Computed values

optB88-vdW//rev-vdW-DF2 gives scission of surface-bound Rh(CH3)F5 into surface-bound RhF5 and CH3 on Rh(111) (remark: this method puts whole depositions too far uphill) a ΔE of reaction with adsorbates at infinite separation of -0.41 eV.